{"compound": "BaAg2O2", "space_group": "I41/amd", "system": "under biaxial strain of +0.5% in the (110) plane", "method": "PET-OMat-S (machine-learned potential)", "energy relative to the unstrained cell [meV/atom]": 0.324, "mean in-plane stress, positive in tension [GPa]": 0.531}
{"compound": "BaSrO2", "space_group": "R-3m", "system": "under biaxial strain of -2.4% in the (11-20) plane", "method": "AM05", "energy relative to the unstrained cell [meV/atom]": 11.24, "mean in-plane stress, positive in tension [GPa]": -4.050}
{"compound": "CoNi3Si8", "space_group": "Pm-3m", "system": "-1.5% equibiaxial strain in (111), other strain components zero", "method": "GFN1-xTB (tight binding)", "energy relative to the unstrained cell [meV/atom]": 4.890, "mean in-plane stress, positive in tension [GPa]": -3.908}
{"compound": "Y3InC", "space_group": "Pm-3m", "system": "under biaxial strain of +2.4% in the (110) plane", "method": "r2SCAN", "energy relative to the unstrained cell [meV/atom]": 15.90, "mean in-plane stress, positive in tension [GPa]": 4.309}
{"compound": "RuW7", "space_group": "Im-3m", "system": "+1.6% uniaxial strain along [111], other dimensions held", "method": "CHGNet 0.3.0 (machine-learned potential)", "energy relative to the unstrained cell [meV/atom]": 5.417, "uniaxial stress, positive in tension [GPa]": 7.138}
{"compound": "SnSe", "system": "sheet, +4.5% biaxial strain in its plane", "method": "SevenNet-l3i5 (machine-learned potential)", "energy relative to the unstrained cell [meV/atom]": 18.74, "mean in-plane stress, positive in tension [N/m]": 1.264}
{"compound": "14H-SiC", "space_group": "P3m1", "system": "ε_[11-20] = -1.6%, uniaxial", "method": "Tersoff (force field)", "energy relative to the unstrained cell [meV/atom]": 4.096, "uniaxial stress, positive in tension [GPa]": -8.141}
{"compound": "Al4SbP3", "space_group": "P-43m", "system": "uniaxial ε_[001] = +2%, ε_⊥ = 0", "method": "PBEsol", "energy relative to the unstrained cell [meV/atom]": 3.128, "uniaxial stress, positive in tension [GPa]": 2.219}
{"compound": "rock-salt PbSe", "space_group": "Fm-3m", "system": "-3% uniaxial strain along [111], other dimensions held", "method": "PBE", "energy relative to the unstrained cell [meV/atom]": 6.104, "uniaxial stress, positive in tension [GPa]": -2.167}
{"compound": "Fe3CoB4", "space_group": "Imm2", "system": "-0.5% uniaxial strain along [100]", "method": "MACE-MPA-0 (machine-learned potential)", "energy relative to the unstrained cell [meV/atom]": 0.149, "uniaxial stress, positive in tension [GPa]": -1.224}
{"compound": "Ge15Si", "space_group": "Pm", "system": "uniaxial ε_[010] = -4.5%, ε_⊥ = 0", "method": "GFN1-xTB (tight binding)", "energy relative to the unstrained cell [meV/atom]": 19.70, "uniaxial stress, positive in tension [GPa]": -5.945}
{"compound": "Na3LiS4", "space_group": "P3m1", "system": "under biaxial strain of -2% in the (0001) plane", "method": "PBEsol", "energy relative to the unstrained cell [meV/atom]": 4.901, "mean in-plane stress, positive in tension [GPa]": -1.768}
{"compound": "WNb2", "space_group": "P-3m1", "system": "+1% biaxial strain in the (0001) plane, other dimensions held", "method": "PET-OMAD-S (machine-learned potential)", "energy relative to the unstrained cell [meV/atom]": 4.168, "mean in-plane stress, positive in tension [GPa]": 3.886}
{"compound": "Mn6ZnSnC2", "space_group": "P4/mmm", "system": "ε_[100] = +2.4%, uniaxial", "method": "MACE-MPA-0 (machine-learned potential)", "energy relative to the unstrained cell [meV/atom]": 4.298, "uniaxial stress, positive in tension [GPa]": 4.745}
{"compound": "In3Sb3SeTe8", "space_group": "Cm", "system": "under biaxial strain of +0.8% in the (001) plane", "method": "PBE+D3(BJ)", "energy relative to the unstrained cell [meV/atom]": 0.737, "mean in-plane stress, positive in tension [GPa]": 0.480}
{"compound": "HfTiSn2O8", "space_group": "P3m1", "system": "ε_[0001] = +1.5%, uniaxial", "method": "MACE-MPA-0 (machine-learned potential)", "energy relative to the unstrained cell [meV/atom]": 1.106, "uniaxial stress, positive in tension [GPa]": 0.830}
{"compound": "NaLiS2", "space_group": "P63/mmc", "system": "under biaxial strain of +0.75% in the (0001) plane", "method": "HSE06", "remark": "doubtful: it includes the strain energy of another functional's geometry", "energy relative to the unstrained cell [meV/atom]": 0.929}
{"compound": "Ti2Pt2GeSi", "space_group": "P-4m2", "system": "under biaxial strain of +0.75% in the (001) plane", "method": "PBEsol", "energy relative to the unstrained cell [meV/atom]": 1.132, "mean in-plane stress, positive in tension [GPa]": 1.521}
{"compound": "cubic perovskite BaZrO3", "system": "under biaxial strain of -0.75% in the (001) plane", "method": "CHGNet 0.3.0 (machine-learned potential)", "energy relative to the unstrained cell [meV/atom]": 1.800, "mean in-plane stress, positive in tension [GPa]": -2.434}
{"compound": "TaNbN2", "space_group": "Amm2", "system": "ε_[100] = -1%, uniaxial", "method": "MACE-MPA-0 (machine-learned potential)", "energy relative to the unstrained cell [meV/atom]": 1.428, "uniaxial stress, positive in tension [GPa]": -4.192}
{"compound": "BaSrZr2O6", "space_group": "Amm2", "system": "shear strain of +1.5% between the [010] and [001] directions", "method": "rigid-ion Morse (force field)", "remark": "doubtful", "energy relative to the unstrained cell [meV/atom]": 1.580, "shear stress [GPa]": 2.317}
{"compound": "YPtBi", "space_group": "F-43m", "system": "-1% uniaxial strain along [111]", "method": "PBE", "energy relative to the unstrained cell [meV/atom]": 0.774, "uniaxial stress, positive in tension [GPa]": -1.028}
{"compound": "CoNi2Cu2", "space_group": "R3m", "system": "-0.75% biaxial strain in the (0001) plane", "method": "EAM (force field)", "energy relative to the unstrained cell [meV/atom]": 1.402, "mean in-plane stress, positive in tension [GPa]": -2.717}
{"compound": "Hf3ZrN4", "space_group": "C2/m", "system": "+2% uniaxial strain along [001], other dimensions held", "method": "PBEsol", "remark": "doubtful", "energy relative to the unstrained cell [meV/atom]": 6.589}
{"compound": "Ga4P3As", "space_group": "P-4m2", "system": "under biaxial strain of -0.8% in the (001) plane", "method": "r2SCAN+D3(BJ)", "energy relative to the unstrained cell [meV/atom]": 1.246, "mean in-plane stress, positive in tension [GPa]": -1.198}
{"compound": "SnSi4C5", "space_group": "P3m1", "system": "+0.8% biaxial strain in the (0001) plane", "method": "PET-OMAD-S (machine-learned potential)", "energy relative to the unstrained cell [meV/atom]": 2.053, "mean in-plane stress, positive in tension [GPa]": 3.644}
{"compound": "Sr3Hf3Al16", "space_group": "C2/m", "system": "-3% equibiaxial strain in (001), other strain components zero", "method": "PET-OMAD-S (machine-learned potential)", "energy relative to the unstrained cell [meV/atom]": 21.38, "mean in-plane stress, positive in tension [GPa]": -6.091}
{"compound": "Pd2TeSe3", "space_group": "P21", "system": "-1.5% biaxial strain in the (010) plane", "method": "MACE-MPA-0 (machine-learned potential)", "energy relative to the unstrained cell [meV/atom]": 2.433, "mean in-plane stress, positive in tension [GPa]": -1.185}
{"compound": "cubic Laves phase LaIr2", "system": "uniaxial ε_[110] = +2.4%, ε_⊥ = 0", "method": "PBE", "energy relative to the unstrained cell [meV/atom]": 8.504, "uniaxial stress, positive in tension [GPa]": 5.914}
{"compound": "Sb4S3Te3", "space_group": "C2/m", "system": "-1% biaxial strain in the (001) plane", "method": "PET-OMat-S+D3(BJ) (machine-learned potential)", "energy relative to the unstrained cell [meV/atom]": 0.925, "mean in-plane stress, positive in tension [GPa]": -0.549}
{"compound": "ZrTiO4", "space_group": "Pmn21", "system": "shear strain of +6.75% between the [100] and [010] directions", "method": "PET-OMat-S (machine-learned potential)", "energy relative to the unstrained cell [meV/atom]": 4.967, "shear stress [GPa]": 1.249}
{"compound": "ZrTaSi4", "space_group": "F222", "system": "ε_[001] = +1%, uniaxial", "method": "PET-MAD-S 1.6 (machine-learned potential)", "energy relative to the unstrained cell [meV/atom]": 1.268, "uniaxial stress, positive in tension [GPa]": 2.717}